Computed values

K3CoH6 (Pnma) by r2SCAN -> ΔE_hull 0.0 meV/atom, cohesive energy 2.43 eV/atom, ρ 2.02 g/cc
Sc₂PtP (#38) by r2SCAN -> rigidity modulus 62.7 GPa, Young's modulus E 162 GPa, Poisson ratio 0.29, ρ 7.25 g/cc, B 128 GPa, universal anisotropic index 0.42